BaPd5 (space group P6/mmm), (11-20) surface by r2SCAN meta-GGA -> surface energy 1.26 J/m2
(110) Zn3MgTe4 surface (space group #215) by r²SCAN+rVV10 -> surface energy 0.44 J/m2
(3-1-21) ReSm6O12 surface (space group #148) by r2SCAN meta-GGA -> surface energy 0.89 J/m2
(100) orthorhombic MgSiN2 surface (space group #33) by r2SCAN meta-GGA -> surface energy 2.10 J/m2